Within r2SCAN meta-GGA, the recoil ejection of C from the surface of bare 4H-SiC(11-20) (C knocked outward at 0° to the surface normal, no atom higher, 3 C-Si bonds to the substrate, 1.07 nm² supercell at 0 K) is found to have a mean length of its C-Si bonds to the surface (before the kick) of 1.80 Å.